* monoclinic Ta3S2O2 (#6): PBE mean distance from Ta to its nearest neighbour 2.159 Å